{"compound": "amorphous InGaZnO4 of low density (5.24 g/cm³)", "system": "H atom (of a hydroxyl; nearest O at 0.962 and 2.98 Å; its O has Zn at 2.05 Å (which has 4 O), In at 2.16 Å (5 O)) at interstitial H (charge -1; as a hydroxyl; nearest metals Zn at 2.7 Å, In at 2.8 Å, Ga at 2.8 Å, In at 3.0 Å and Zn at 3.1 Å)", "method": "LAK on r2SCAN geometries", "remark": "such values missed their lab check, which had only other elements; a learned potential made the glass; metals trap two of the electrons, and in HSE06 such forms are almost never as stable as charge +1; includes a lasting rearrangement of the glass", "quadrupole coupling C_Q of ²H [MHz]": 0.318, "field-gradient asymmetry η": 0.04}